Relaxed structures from a DFT study of Si at the Σ11 (332)[1-10] symmetric tilt grain boundary in fcc Cu

They can include metastable forms and reference structures, such as a clean host or a free molecule. Learned potentials proposed many of the starting structures, and made any amorphous part.

A periodic cell (Cu247Si), relaxed in r2SCAN with the first 40 atoms held:
248
Lattice="10.1135 0 0 5.0567 11.8591 0 0 0 24.1077" pbc="T T T"
Cu 1.264 0.145 0.593
Cu 3.793 0.145 0.593
Cu 6.321 0.145 0.593
Cu 8.849 0.145 0.593
Cu 2.528 2.314 0.646
Cu 5.057 2.314 0.646
Cu 7.585 2.314 0.646
Cu 10.113 2.314 0.646
Cu 3.793 4.415 1.07
Cu 6.321 4.415 1.07
Cu 8.849 4.415 1.07
Cu 11.377 4.415 1.07
Cu 5.057 6.715 1.414
Cu 7.585 6.715 1.414
Cu 10.113 6.715 1.414
Cu 12.641 6.715 1.414
Cu 6.321 8.959 1.498
Cu 8.849 8.959 1.498
Cu 11.377 8.959 1.498
Cu 13.906 8.959 1.498
Cu 3.793 3.03 22.609
Cu 6.321 3.03 22.609
Cu 8.849 3.03 22.609
Cu 11.377 3.03 22.609
Cu 2.528 0.786 22.694
Cu 5.057 0.786 22.694
Cu 7.585 0.786 22.694
Cu 10.113 0.786 22.694
Cu 6.321 10.344 23.037
Cu 8.849 10.344 23.037
Cu 11.377 10.344 23.037
Cu 13.906 10.344 23.037
Cu 3.793 6.074 23.515
Cu 6.321 6.074 23.515
Cu 8.849 6.074 23.515
Cu 11.377 6.074 23.515
Cu 5.057 8.244 23.462
Cu 7.585 8.244 23.462
Cu 10.113 8.244 23.462
Cu 12.641 8.244 23.462
Cu 5.057 10.945 2.366
Cu 7.585 10.944 2.366
Cu 10.114 10.946 2.365
Cu 12.642 10.946 2.365
Cu 1.265 1.307 2.698
Cu 3.793 1.307 2.697
Cu 6.322 1.307 2.697
Cu 8.85 1.307 2.697
Cu 2.528 3.451 2.984
Cu 5.057 3.451 2.986
Cu 7.585 3.452 2.985
Cu 10.114 3.451 2.984
Cu 3.793 5.652 3.298
Cu 6.322 5.652 3.297
Cu 8.85 5.652 3.297
Cu 11.378 5.652 3.298
Cu 5.058 7.882 3.58
Cu 7.587 7.882 3.579
Cu 10.115 7.883 3.579
Cu 12.643 7.883 3.58
Cu 6.321 9.931 4.193
Cu 8.85 9.933 4.189
Cu 11.378 9.935 4.19
Cu 13.906 9.933 4.19
Cu 2.529 0.228 4.613
Cu 5.057 0.23 4.614
Cu 7.586 0.229 4.615
Cu 10.114 0.228 4.613
Cu 1.265 2.412 4.921
Cu 3.792 2.411 4.918
Cu 6.322 2.411 4.92
Cu 8.85 2.411 4.918
Cu 2.53 4.595 5.211
Cu 5.058 4.594 5.212
Cu 7.587 4.594 5.212
Cu 10.115 4.594 5.21
Cu 3.794 6.786 5.525
Cu 6.323 6.787 5.52
Cu 8.852 6.786 5.523
Cu 11.38 6.787 5.521
Cu 5.054 8.891 6.037
Cu 7.59 8.892 6.036
Cu 10.116 8.894 6.034
Cu 12.642 8.894 6.035
Cu 6.322 11.004 6.53
Cu 8.85 11.006 6.533
Cu 11.379 11.008 6.535
Cu 13.907 11.006 6.534
Cu 2.53 1.341 6.839
Cu 5.058 1.343 6.842
Cu 7.587 1.343 6.842
Cu 10.116 1.341 6.839
Cu 3.795 3.526 7.132
Cu 6.324 3.527 7.136
Cu 8.853 3.526 7.131
Cu 11.38 3.53 7.139
Cu 2.53 5.708 7.444
Cu 5.061 5.71 7.441
Cu 7.587 5.71 7.441
Cu 10.118 5.708 7.443
Cu 3.785 7.852 7.89
Cu 6.323 7.857 7.874
Cu 8.862 7.852 7.888
Cu 11.38 7.856 7.881
Cu 5.058 9.909 8.475
Cu 7.585 9.908 8.475
Cu 10.114 9.913 8.477
Cu 12.643 9.914 8.477
Cu 1.266 0.276 8.748
Cu 3.793 0.281 8.753
Cu 6.322 0.284 8.755
Cu 8.852 0.281 8.754
Cu 2.533 2.479 9.061
Cu 5.06 2.481 9.068
Cu 7.588 2.481 9.069
Cu 10.115 2.479 9.062
Cu 3.809 4.624 9.347
Cu 8.837 4.624 9.347
Cu 6.322 4.626 9.359
Cu 11.38 4.624 9.368
Cu 5.057 6.847 9.698
Cu 7.588 6.848 9.698
Cu 10.134 6.842 9.731
Cu 12.626 6.84 9.731
Cu 11.378 8.87 10.549
Cu 3.797 8.842 10.554
Cu 6.321 8.837 10.558
Cu 8.846 8.842 10.555
Cu 5.059 11.08 10.64
Cu 7.586 11.08 10.64
Cu 10.113 11.087 10.641
Cu 12.646 11.087 10.642
Cu 1.27 1.506 10.969
Cu 3.798 1.517 10.981
Cu 6.327 1.515 10.981
Cu 8.855 1.517 10.981
Cu 2.532 3.605 11.405
Cu 5.064 3.61 11.412
Cu 7.586 3.61 11.413
Cu 10.117 3.604 11.407
Si 11.38 5.707 11.465
Cu 3.797 5.774 11.466
Cu 6.324 5.784 11.465
Cu 8.849 5.775 11.465
Cu 6.322 11.726 12.648
Cu 8.85 11.724 12.648
Cu 11.379 11.725 12.648
Cu 13.909 11.724 12.648
Cu 5.06 9.558 12.7
Cu 7.584 9.557 12.7
Cu 10.115 9.557 12.7
Cu 12.643 9.557 12.701
Cu 11.378 7.422 13.034
Cu 3.81 7.459 13.113
Cu 6.322 7.45 13.119
Cu 8.833 7.458 13.114
Cu 3.795 2.899 13.549
Cu 8.852 2.899 13.549
Cu 5.059 5.141 13.47
Cu 7.585 5.141 13.469
Cu 2.525 5.153 13.459
Cu 10.119 5.154 13.458
Cu 1.267 2.89 13.57
Cu 6.324 2.896 13.559
Cu 2.532 0.912 14.423
Cu 5.057 0.914 14.421
Cu 7.588 0.913 14.421
Cu 10.114 0.912 14.424
Cu 6.321 10.556 14.752
Cu 8.85 10.554 14.751
Cu 11.378 10.557 14.751
Cu 13.906 10.554 14.751
Cu 5.058 8.412 15.039
Cu 7.586 8.412 15.039
Cu 10.122 8.403 15.014
Cu 12.634 8.403 15.014
Cu 3.792 6.213 15.346
Cu 8.849 6.213 15.344
Cu 11.377 6.216 15.348
Cu 6.321 6.211 15.351
Cu 2.53 3.984 15.623
Cu 5.058 3.98 15.633
Cu 7.586 3.98 15.632
Cu 10.115 3.984 15.622
Cu 1.266 1.93 16.241
Cu 3.794 1.929 16.241
Cu 6.322 1.927 16.241
Cu 8.851 1.929 16.24
Cu 5.059 11.634 16.671
Cu 7.587 11.634 16.67
Cu 10.115 11.633 16.668
Cu 12.644 11.633 16.669
Cu 11.38 9.449 16.965
Cu 13.905 9.449 16.967
Cu 6.324 9.453 16.973
Cu 8.855 9.45 16.966
Cu 5.057 7.27 17.265
Cu 7.586 7.27 17.264
Cu 10.113 7.272 17.258
Cu 12.642 7.271 17.259
Cu 3.794 5.078 17.572
Cu 6.322 5.078 17.574
Cu 8.851 5.079 17.57
Cu 11.379 5.078 17.572
Cu 2.529 2.969 18.079
Cu 5.057 2.968 18.082
Cu 7.586 2.968 18.081
Cu 10.114 2.969 18.078
Cu 1.264 0.857 18.589
Cu 3.793 0.856 18.589
Cu 6.321 0.856 18.588
Cu 8.849 0.856 18.588
Cu 5.057 10.52 18.895
Cu 7.587 10.52 18.895
Cu 10.115 10.52 18.894
Cu 12.642 10.52 18.894
Cu 3.791 8.338 19.186
Cu 6.32 8.338 19.187
Cu 8.849 8.338 19.185
Cu 11.377 8.338 19.184
Cu 5.056 6.158 19.493
Cu 7.585 6.157 19.493
Cu 10.113 6.158 19.49
Cu 12.641 6.158 19.491
Cu 3.792 4.006 19.923
Cu 6.32 4.006 19.923
Cu 8.85 4.007 19.922
Cu 11.378 4.006 19.922
Cu 2.528 1.954 20.529
Cu 5.057 1.953 20.53
Cu 7.585 1.953 20.53
Cu 10.113 1.954 20.529
Cu 6.322 11.579 20.81
Cu 8.85 11.58 20.81
Cu 11.378 11.58 20.809
Cu 13.907 11.58 20.81
Cu 5.057 9.379 21.121
Cu 7.585 9.379 21.121
Cu 10.114 9.38 21.121
Cu 12.641 9.38 21.121
Cu 3.792 7.236 21.41
Cu 6.321 7.235 21.41
Cu 8.85 7.236 21.409
Cu 11.378 7.236 21.409
Cu 2.528 5.017 21.744
Cu 5.057 5.016 21.745
Cu 7.585 5.016 21.745
Cu 10.114 5.017 21.744

A periodic cell (Cu247Si), relaxed in r2SCAN with the first 40 atoms held:
248
Lattice="10.1135 0 0 5.0567 11.8591 0 0 0 24.1077" pbc="T T T"
Cu 1.264 0.145 0.593
Cu 3.793 0.145 0.593
Cu 6.321 0.145 0.593
Cu 8.849 0.145 0.593
Cu 2.528 2.314 0.646
Cu 5.057 2.314 0.646
Cu 7.585 2.314 0.646
Cu 10.113 2.314 0.646
Cu 3.793 4.415 1.07
Cu 6.321 4.415 1.07
Cu 8.849 4.415 1.07
Cu 11.377 4.415 1.07
Cu 5.057 6.715 1.414
Cu 7.585 6.715 1.414
Cu 10.113 6.715 1.414
Cu 12.641 6.715 1.414
Cu 6.321 8.959 1.498
Cu 8.849 8.959 1.498
Cu 11.377 8.959 1.498
Cu 13.906 8.959 1.498
Cu 3.793 3.03 22.609
Cu 6.321 3.03 22.609
Cu 8.849 3.03 22.609
Cu 11.377 3.03 22.609
Cu 2.528 0.786 22.694
Cu 5.057 0.786 22.694
Cu 7.585 0.786 22.694
Cu 10.113 0.786 22.694
Cu 6.321 10.344 23.037
Cu 8.849 10.344 23.037
Cu 11.377 10.344 23.037
Cu 13.906 10.344 23.037
Cu 3.793 6.074 23.515
Cu 6.321 6.074 23.515
Cu 8.849 6.074 23.515
Cu 11.377 6.074 23.515
Cu 5.057 8.244 23.462
Cu 7.585 8.244 23.462
Cu 10.113 8.244 23.462
Cu 12.641 8.244 23.462
Cu 5.057 10.944 2.366
Cu 7.586 10.945 2.363
Cu 10.114 10.946 2.363
Cu 12.642 10.946 2.364
Cu 1.266 1.305 2.698
Cu 3.795 1.306 2.697
Cu 6.323 1.306 2.697
Cu 8.851 1.305 2.698
Cu 2.529 3.449 2.984
Cu 7.587 3.449 2.983
Cu 10.114 3.45 2.987
Cu 5.058 3.45 2.986
Cu 8.851 5.65 3.295
Cu 3.793 5.65 3.296
Cu 6.322 5.651 3.296
Cu 11.378 5.65 3.297
Cu 5.058 7.885 3.575
Cu 7.587 7.883 3.576
Cu 10.116 7.883 3.576
Cu 12.644 7.883 3.578
Cu 6.323 9.934 4.188
Cu 8.85 9.935 4.185
Cu 11.378 9.934 4.185
Cu 13.904 9.934 4.189
Cu 2.529 0.228 4.614
Cu 5.057 0.227 4.615
Cu 7.585 0.227 4.615
Cu 10.113 0.227 4.614
Cu 1.264 2.407 4.921
Cu 3.792 2.408 4.92
Cu 6.321 2.408 4.92
Cu 8.85 2.407 4.921
Cu 2.528 4.589 5.207
Cu 5.058 4.592 5.212
Cu 7.587 4.589 5.206
Cu 10.114 4.594 5.217
Cu 3.797 6.788 5.516
Cu 6.321 6.788 5.515
Cu 8.851 6.786 5.516
Cu 11.38 6.785 5.517
Cu 5.057 8.899 6.026
Cu 7.591 8.893 6.032
Cu 10.115 8.897 6.025
Cu 12.638 8.893 6.032
Cu 6.321 11.007 6.534
Cu 8.847 11.007 6.533
Cu 11.38 11.008 6.533
Cu 13.906 11.007 6.534
Cu 2.529 1.339 6.845
Cu 5.058 1.337 6.845
Cu 7.587 1.339 6.846
Cu 10.115 1.337 6.844
Cu 3.796 3.518 7.135
Cu 6.322 3.518 7.135
Cu 8.852 3.522 7.137
Cu 11.379 3.522 7.136
Cu 2.544 5.696 7.422
Cu 5.059 5.703 7.439
Cu 7.574 5.696 7.421
Cu 10.116 5.712 7.449
Cu 3.795 7.858 7.864
Cu 6.322 7.858 7.863
Cu 8.861 7.856 7.88
Cu 11.372 7.855 7.88
Cu 5.056 9.91 8.475
Cu 7.582 9.908 8.473
Cu 10.113 9.937 8.464
Cu 12.644 9.91 8.472
Cu 1.266 0.279 8.761
Cu 3.791 0.283 8.764
Cu 6.325 0.283 8.764
Cu 8.851 0.28 8.761
Cu 2.53 2.482 9.073
Cu 5.061 2.476 9.073
Cu 7.59 2.482 9.073
Cu 10.117 2.477 9.072
Cu 3.797 4.618 9.356
Cu 6.322 4.619 9.356
Cu 8.853 4.622 9.359
Cu 11.38 4.621 9.357
Cu 5.058 6.84 9.683
Cu 7.582 6.832 9.675
Si 10.116 6.827 9.668
Cu 12.647 6.831 9.676
Cu 3.791 8.824 10.555
Cu 6.321 8.823 10.556
Cu 8.858 8.786 10.562
Cu 11.367 8.789 10.558
Cu 5.059 11.071 10.64
Cu 7.593 11.056 10.64
Cu 10.115 11.06 10.644
Cu 12.639 11.058 10.64
Cu 1.272 1.515 10.988
Cu 3.798 1.516 10.99
Cu 6.328 1.516 10.991
Cu 8.854 1.515 10.988
Cu 2.529 3.625 11.408
Cu 5.061 3.616 11.41
Cu 7.593 3.626 11.407
Cu 10.117 3.612 11.424
Cu 8.864 5.821 11.448
Cu 11.364 5.818 11.449
Cu 3.795 5.787 11.457
Cu 6.323 5.788 11.457
Cu 6.324 11.709 12.642
Cu 8.85 11.711 12.645
Cu 11.379 11.71 12.645
Cu 13.906 11.709 12.642
Cu 5.058 9.544 12.699
Cu 7.589 9.54 12.698
Cu 10.115 9.545 12.709
Cu 12.64 9.54 12.698
Cu 3.791 7.446 13.121
Cu 6.324 7.446 13.12
Cu 8.85 7.445 13.153
Cu 11.378 7.444 13.153
Cu 5.058 5.149 13.463
Cu 10.114 5.148 13.471
Cu 2.521 5.153 13.459
Cu 7.594 5.154 13.458
Cu 1.268 2.906 13.557
Cu 3.794 2.908 13.551
Cu 6.325 2.909 13.55
Cu 8.852 2.906 13.556
Cu 2.53 0.915 14.412
Cu 5.059 0.917 14.41
Cu 7.587 0.916 14.411
Cu 10.115 0.916 14.41
Cu 6.321 10.555 14.75
Cu 8.849 10.556 14.753
Cu 11.38 10.556 14.753
Cu 13.907 10.556 14.75
Cu 5.058 8.41 15.036
Cu 7.583 8.414 15.046
Cu 12.647 8.413 15.047
Cu 10.115 8.416 15.055
Cu 3.791 6.21 15.349
Cu 6.322 6.21 15.348
Cu 8.85 6.21 15.36
Cu 11.378 6.209 15.36
Cu 2.53 3.982 15.628
Cu 5.058 3.981 15.629
Cu 7.588 3.983 15.627
Cu 10.116 3.979 15.635
Cu 1.267 1.927 16.235
Cu 3.794 1.927 16.235
Cu 6.323 1.928 16.234
Cu 8.851 1.927 16.235
Cu 5.059 11.636 16.666
Cu 7.587 11.636 16.667
Cu 10.115 11.636 16.667
Cu 12.645 11.636 16.667
Cu 6.322 9.455 16.974
Cu 8.851 9.456 16.978
Cu 11.382 9.456 16.978
Cu 13.911 9.455 16.974
Cu 5.057 7.271 17.264
Cu 7.585 7.271 17.268
Cu 10.114 7.271 17.272
Cu 12.643 7.271 17.268
Cu 3.794 5.077 17.573
Cu 6.322 5.077 17.572
Cu 8.851 5.077 17.577
Cu 11.379 5.076 17.577
Cu 2.529 2.966 18.077
Cu 5.057 2.966 18.077
Cu 7.586 2.966 18.077
Cu 10.114 2.965 18.079
Cu 1.264 0.856 18.587
Cu 3.792 0.857 18.587
Cu 6.32 0.857 18.587
Cu 8.849 0.857 18.587
Cu 5.057 10.524 18.896
Cu 7.585 10.523 18.897
Cu 10.114 10.523 18.898
Cu 12.644 10.523 18.897
Cu 3.792 8.339 19.188
Cu 6.319 8.339 19.189
Cu 8.848 8.339 19.191
Cu 11.377 8.339 19.191
Cu 5.056 6.158 19.493
Cu 7.584 6.157 19.494
Cu 10.113 6.157 19.497
Cu 12.641 6.158 19.495
Cu 3.792 4.005 19.921
Cu 6.321 4.006 19.92
Cu 8.849 4.004 19.921
Cu 11.378 4.004 19.922
Cu 2.528 1.953 20.529
Cu 5.057 1.954 20.53
Cu 7.585 1.953 20.529
Cu 10.113 1.953 20.529
Cu 6.322 11.581 20.811
Cu 8.85 11.582 20.811
Cu 11.379 11.581 20.81
Cu 13.908 11.581 20.811
Cu 5.057 9.38 21.122
Cu 7.585 9.38 21.122
Cu 10.114 9.38 21.123
Cu 12.642 9.381 21.122
Cu 3.793 7.237 21.41
Cu 6.322 7.236 21.411
Cu 8.85 7.236 21.412
Cu 11.379 7.237 21.412
Cu 2.529 5.016 21.744
Cu 5.057 5.016 21.744
Cu 7.585 5.016 21.744
Cu 10.113 5.016 21.744

A periodic cell (Cu247Si), relaxed in r2SCAN with the first 40 atoms held:
248
Lattice="10.1135 0 0 5.0567 11.8591 0 0 0 24.1077" pbc="T T T"
Cu 1.264 0.145 0.593
Cu 3.793 0.145 0.593
Cu 6.321 0.145 0.593
Cu 8.849 0.145 0.593
Cu 2.528 2.314 0.646
Cu 5.057 2.314 0.646
Cu 7.585 2.314 0.646
Cu 10.113 2.314 0.646
Cu 3.793 4.415 1.07
Cu 6.321 4.415 1.07
Cu 8.849 4.415 1.07
Cu 11.377 4.415 1.07
Cu 5.057 6.715 1.414
Cu 7.585 6.715 1.414
Cu 10.113 6.715 1.414
Cu 12.641 6.715 1.414
Cu 6.321 8.959 1.498
Cu 8.849 8.959 1.498
Cu 11.377 8.959 1.498
Cu 13.906 8.959 1.498
Cu 3.793 3.03 22.609
Cu 6.321 3.03 22.609
Cu 8.849 3.03 22.609
Cu 11.377 3.03 22.609
Cu 2.528 0.786 22.694
Cu 5.057 0.786 22.694
Cu 7.585 0.786 22.694
Cu 10.113 0.786 22.694
Cu 6.321 10.344 23.037
Cu 8.849 10.344 23.037
Cu 11.377 10.344 23.037
Cu 13.906 10.344 23.037
Cu 3.793 6.074 23.515
Cu 6.321 6.074 23.515
Cu 8.849 6.074 23.515
Cu 11.377 6.074 23.515
Cu 5.057 8.244 23.462
Cu 7.585 8.244 23.462
Cu 10.113 8.244 23.462
Cu 12.641 8.244 23.462
Cu 5.057 10.947 2.363
Cu 7.586 10.947 2.364
Cu 10.114 10.947 2.365
Cu 12.642 10.947 2.365
Cu 1.266 1.306 2.698
Cu 3.794 1.306 2.699
Cu 6.322 1.306 2.699
Cu 8.85 1.306 2.699
Cu 2.529 3.449 2.985
Cu 5.057 3.45 2.985
Cu 7.585 3.45 2.985
Cu 10.114 3.448 2.987
Cu 3.793 5.651 3.296
Cu 6.322 5.651 3.296
Cu 8.851 5.652 3.296
Cu 11.378 5.652 3.295
Cu 5.058 7.886 3.577
Cu 7.587 7.885 3.575
Cu 10.115 7.886 3.58
Cu 12.644 7.886 3.576
Cu 6.321 9.938 4.185
Cu 8.85 9.938 4.186
Cu 11.377 9.938 4.188
Cu 13.906 9.938 4.186
Cu 2.53 0.23 4.618
Cu 5.057 0.229 4.619
Cu 7.584 0.229 4.62
Cu 10.113 0.231 4.614
Cu 1.266 2.409 4.923
Cu 3.793 2.409 4.921
Cu 6.32 2.409 4.922
Cu 8.847 2.409 4.923
Cu 2.528 4.594 5.208
Cu 5.057 4.593 5.209
Cu 7.587 4.594 5.209
Cu 10.114 4.593 5.209
Cu 3.794 6.788 5.516
Cu 6.322 6.787 5.516
Cu 8.851 6.79 5.516
Cu 11.378 6.791 5.516
Cu 5.058 8.901 6.026
Cu 7.585 8.9 6.024
Cu 10.113 8.908 6.035
Cu 12.644 8.9 6.025
Cu 6.32 11.013 6.535
Cu 8.85 11.008 6.545
Cu 11.376 11.007 6.546
Cu 13.908 11.012 6.535
Cu 10.114 1.346 6.845
Cu 2.535 1.339 6.852
Cu 5.058 1.343 6.851
Cu 7.581 1.339 6.854
Cu 3.792 3.528 7.131
Cu 6.325 3.529 7.132
Cu 8.851 3.527 7.135
Cu 11.379 3.526 7.134
Cu 2.526 5.71 7.435
Cu 5.058 5.702 7.434
Cu 7.589 5.71 7.436
Cu 10.115 5.709 7.434
Cu 3.796 7.852 7.86
Cu 6.32 7.852 7.861
Cu 8.852 7.866 7.863
Cu 11.376 7.867 7.863
Cu 5.056 9.907 8.479
Cu 7.566 9.903 8.466
Cu 10.112 9.919 8.53
Cu 12.66 9.904 8.467
Cu 1.264 0.286 8.759
Cu 3.802 0.283 8.782
Cu 6.316 0.282 8.782
Cu 8.852 0.285 8.759
Cu 2.529 2.488 9.071
Cu 5.059 2.508 9.066
Cu 7.587 2.489 9.072
Cu 10.114 2.489 9.071
Cu 3.788 4.639 9.352
Cu 6.326 4.64 9.352
Cu 8.851 4.636 9.353
Cu 11.377 4.635 9.353
Cu 5.058 6.847 9.683
Cu 7.591 6.861 9.687
Cu 10.114 6.855 9.684
Cu 12.637 6.862 9.686
Cu 3.794 8.826 10.566
Cu 6.32 8.826 10.569
Cu 8.851 8.842 10.573
Cu 11.375 8.844 10.569
Cu 5.058 11.073 10.64
Cu 7.592 11.072 10.638
Cu 12.638 11.071 10.639
Si 10.116 11.084 10.653
Cu 1.267 1.521 10.989
Cu 3.795 1.537 10.998
Cu 6.325 1.536 10.998
Cu 8.854 1.521 10.99
Cu 2.529 3.631 11.401
Cu 5.059 3.638 11.399
Cu 7.589 3.631 11.401
Cu 10.116 3.625 11.402
Cu 3.793 5.803 11.457
Cu 6.324 5.803 11.458
Cu 8.852 5.798 11.457
Cu 11.377 5.798 11.457
Cu 6.321 11.711 12.643
Cu 8.857 11.698 12.628
Cu 11.373 11.698 12.63
Cu 13.909 11.711 12.645
Cu 5.057 9.542 12.705
Cu 7.571 9.536 12.719
Cu 10.114 9.534 12.701
Cu 12.657 9.535 12.719
Cu 3.795 7.44 13.135
Cu 6.316 7.441 13.135
Cu 8.845 7.442 13.131
Cu 11.379 7.442 13.13
Cu 1.267 2.9 13.543
Cu 3.795 2.898 13.535
Cu 6.322 2.897 13.535
Cu 8.852 2.9 13.543
Cu 2.529 5.146 13.462
Cu 5.058 5.145 13.463
Cu 7.586 5.145 13.463
Cu 10.114 5.144 13.463
Cu 2.534 0.911 14.404
Cu 5.057 0.911 14.411
Cu 7.581 0.911 14.407
Cu 10.115 0.916 14.414
Cu 6.319 10.557 14.754
Cu 8.849 10.556 14.75
Cu 11.376 10.555 14.752
Cu 13.906 10.556 14.755
Cu 5.056 8.412 15.045
Cu 7.585 8.41 15.047
Cu 10.113 8.412 15.039
Cu 12.641 8.409 15.047
Cu 3.792 6.206 15.352
Cu 6.321 6.206 15.352
Cu 8.849 6.205 15.351
Cu 11.377 6.206 15.351
Cu 2.531 3.974 15.624
Cu 5.059 3.974 15.624
Cu 7.586 3.973 15.625
Cu 10.115 3.974 15.627
Cu 1.268 1.923 16.233
Cu 3.794 1.923 16.234
Cu 6.321 1.922 16.235
Cu 8.849 1.922 16.235
Cu 5.058 11.634 16.669
Cu 7.587 11.634 16.666
Cu 10.114 11.633 16.67
Cu 12.642 11.633 16.668
Cu 6.323 9.453 16.976
Cu 8.851 9.453 16.974
Cu 11.378 9.453 16.976
Cu 13.906 9.453 16.976
Cu 5.057 7.268 17.266
Cu 7.586 7.268 17.267
Cu 10.114 7.269 17.263
Cu 12.642 7.267 17.268
Cu 3.795 5.073 17.571
Cu 6.323 5.073 17.571
Cu 8.851 5.073 17.571
Cu 11.38 5.073 17.571
Cu 2.53 2.963 18.077
Cu 5.058 2.964 18.077
Cu 7.586 2.963 18.078
Cu 10.115 2.963 18.076
Cu 1.264 0.854 18.587
Cu 3.792 0.855 18.588
Cu 6.321 0.855 18.588
Cu 8.849 0.854 18.588
Cu 5.057 10.52 18.897
Cu 7.585 10.521 18.896
Cu 10.114 10.52 18.898
Cu 12.642 10.521 18.897
Cu 3.791 8.337 19.189
Cu 6.32 8.337 19.189
Cu 8.849 8.337 19.188
Cu 11.376 8.337 19.189
Cu 5.056 6.155 19.493
Cu 7.585 6.155 19.493
Cu 10.113 6.156 19.49
Cu 12.641 6.155 19.493
Cu 3.792 4.004 19.921
Cu 6.321 4.004 19.921
Cu 8.85 4.004 19.919
Cu 11.377 4.004 19.919
Cu 2.528 1.952 20.53
Cu 5.057 1.952 20.53
Cu 7.586 1.953 20.53
Cu 10.113 1.952 20.529
Cu 6.321 11.58 20.811
Cu 8.85 11.58 20.811
Cu 11.379 11.58 20.811
Cu 13.907 11.58 20.811
Cu 5.057 9.379 21.122
Cu 7.585 9.379 21.122
Cu 10.113 9.379 21.123
Cu 12.642 9.379 21.123
Cu 3.793 7.235 21.41
Cu 6.322 7.235 21.41
Cu 8.85 7.235 21.41
Cu 11.378 7.235 21.41
Cu 2.528 5.015 21.744
Cu 5.057 5.016 21.744
Cu 7.586 5.016 21.744
Cu 10.114 5.016 21.742
